Calculated properties

Q: What does r2SCAN give for orthorhombic Pt₂NiW [No. 47]?
A: The mean Bader charge (W) is 1.10 e, the mean Bader charge (Ni) is 0.19 e and the mean Bader charge (Pt) is -0.64 e.

Task: estimate the r2SCAN result for tetragonal Cd₃Rb₄F₁₀ [No. 139].
Answer: mean Bader charge (Rb) 0.91 e, mean Bader charge (Cd) 1.49 e and mean Bader charge (F) -0.81 e